Simulation summary

monoclinic Ag₂AlAs₂GaI₂ (space group #5), (100)-oriented surface, 15.3 Å film
functional: DFT-PBEsol
ionization energy: 4.88 eV

CoWP (space group Pnma), (010) surface, 7.5 Å film
functional: DFT (LDA)
work function φ: 4.91 eV